Computed values

We ran PET-OMAD-S (machine-learned potential) on a neutral Pt vacancy in fluorite-type PtAl2 (Fm-3m) (48-atom cell, Al-rich) and found that its energy of formation is 0.98 eV.
We ran AM05 on neutral Ir on the Pa site in Ir3Pa (#123) (32-atom supercell at +2.4% equibiaxial strain parallel to (001), Ir-rich growth conditions) (remark: doubtful: it includes the strain energy of another functional's geometry) and found that its energy of formation is 2.93 eV.
We ran MACE-MPA-0 (machine-learned potential) on a neutral Mg vacancy in MgZn3O4 (Amm2) (32-atom cell, from the pure elements) and found that its energy of formation is 6.53 eV.
We ran SevenNet-0 (machine-learned potential) on a neutral As vacancy in Al3P2As (P3m1) (24-atom cell, from the pure elements) and found that its energy of formation is 3.50 eV.
We ran r2SCAN on a neutral Si interstitial in Ti2IrPdSi4 (Pm) (32-atom cell, from the pure elements) and found that its energy of formation is 1.41 eV.
When neutral Sc on the Ta site in C2ScTa (#194) (relative to the pure elements, supercell of 32 atoms) is calculated with PET-OMAD-S (machine-learned potential), the energy of formation is 0.81 eV.
When a neutral C-site vacancy (site 3 of 3) in BC5Li (#38) (relative to the pure elements, supercell of 28 atoms) is calculated with PET-OMat-S (machine-learned potential), the energy of formation is 5.15 eV.
When a neutral O interstitial defect in cubic Laves phase Cu2Mg (24-site supercell, μ_Cu at the Cu-rich limit) is calculated with r2SCAN, the energy of formation is -2.14 eV.
We ran r2SCAN+D3(BJ)-ATM on a neutral Ga-site vacancy in AlCu2GaO4 (#164) (relative to the pure elements, supercell of 32 atoms) (remark: doubtful: it includes the strain energy of another functional's geometry) and found that its energy of formation is 7.35 eV.
When a neutral Sn-site vacancy in tetragonal rutile O2Sn (24-atom supercell at +3% equibiaxial strain parallel to (001), O-rich growth conditions) is calculated with LDA, the energy of formation is 6.94 eV.
When a neutral Cd vacancy in CdZn3O4 (P3m1) (32-atom cell, from the pure elements) is calculated with PBEsol, the energy of formation is 4.37 eV.
We ran LDA on a neutral Ge-site vacancy (site 2 of 2) in Ge3O8Sn (#71) (relative to the pure elements, supercell of 36 atoms) (remark: doubtful: it includes the strain energy of another functional's geometry) and found that its energy of formation is 11.65 eV.
When a neutral N-site vacancy in C3NTi4 (#166) (relative to the pure elements, supercell of 32 atoms) is calculated with r2SCAN (remark: doubtful: it includes the strain energy of another functional's geometry), the energy of formation is 3.24 eV.
When a neutral native O interstitial in GeO8SiZn4 (#82) (relative to the pure elements, supercell of 42 atoms) is calculated with PBE+D3 (remark: doubtful: it includes the strain energy of another functional's geometry), the energy of formation is 1.73 eV.
When a neutral Sn-site vacancy in rock-salt AsSn (#225) (32-site supercell, μ_As at the As-rich limit) is calculated with PBE+D3(BJ), the energy of formation is 1.66 eV.
We ran rev-vdW-DF2 on neutral S on the W site in MoSSe3W (#156) (relative to the pure elements, supercell of 24 atoms) and found that its energy of formation is 4.45 eV.
We ran PBE on a neutral P-on-As antisite in Al2PAs (R3m) (64-atom cell, from the pure elements) and found that its energy of formation is -0.33 eV.
We ran PBEsol on a neutral Zn interstitial in ScZnInO4 (R3m) (28-atom cell, from the pure elements) and found that its energy of formation is 3.27 eV.
When a neutral Se vacancy in Hg2ZnS2Se (P3m1) (24-atom cell, from the pure elements) is calculated with LAK (remark: doubtful: it includes the strain energy of another functional's geometry), the energy of formation is 0.94 eV.
When a neutral S-site vacancy (site 2 of 4) in AgAs4Cu3S4 (#6) (relative to the pure elements, supercell of 24 atoms) is calculated with PBE (remark: doubtful: it includes the strain energy of another functional's geometry), the energy of formation is 1.73 eV.
When a neutral Al-site vacancy in AlO4Ta (#12) (relative to the pure elements, supercell of 36 atoms) is calculated with PBEsol, the energy of formation is 13.19 eV.
When a neutral Cd vacancy in KCdSb (P4/nmm) (24-atom cell, from the pure elements) is calculated with PBEsol, the energy of formation is 1.25 eV.
When a neutral W-site vacancy in hexagonal CW (36-atom supercell at -3% equibiaxial strain parallel to (0001), C-rich growth conditions) is calculated with PBE, the energy of formation is 5.94 eV.
We ran PET-OMat-S (machine-learned potential) on a neutral Zr-site vacancy in OSeZr (#129) (relative to the pure elements, supercell of 24 atoms) and found that its energy of formation is 7.53 eV.
We ran MACE-MPA-0 (machine-learned potential) on a neutral N-site vacancy (site 2 of 6) in Al2In3N6Sc (#156) (relative to the pure elements, supercell of 36 atoms) and found that its energy of formation is 1.23 eV.
We ran PET-OMat-S (machine-learned potential) on a neutral Fe-site vacancy in FeRuS4 (#10) (+1.5% biaxial strain in the (010) plane of the ordered structure, 24-atom supercell, referenced to the pure elements) and found that its energy of formation is 2.11 eV.
When neutral Si on the Pb site (next to 1 Si) in a sheet of C2Pb3Si (relative to the pure elements, supercell of 24 atoms) is calculated with RPBE, the energy of formation is 0.88 eV.
When a neutral W-site vacancy in 2H-Se2W (24-site supercell, μ_Se at the Se-rich limit) is calculated with PBE+D3(BJ), the energy of formation is 3.17 eV.
We ran PET-OMat-S (machine-learned potential) on a neutral native C interstitial in rock-salt CTa (32-site supercell, μ_Ta at the Ta-rich limit) and found that its energy of formation is 6.77 eV.
When a neutral Nb-site vacancy in WC-type NNb (36-atom supercell at -0.5% equibiaxial strain parallel to (0001), Nb-rich growth conditions) is calculated with PBE, the energy of formation is 3.37 eV.
When a neutral native Ta interstitial in O5Ta2 (#8) (42-site supercell, μ_Ta at the Ta-rich limit) is calculated with rev-vdW-DF2 (remark: doubtful: it includes the strain energy of another functional's geometry), the energy of formation is 2.02 eV.
When a neutral N-site vacancy (site 1 of 4) in α-N4Si3 (28-site supercell, μ_N at the N-rich limit) is calculated with MACE-MPA-0 (machine-learned potential), the energy of formation is 4.85 eV.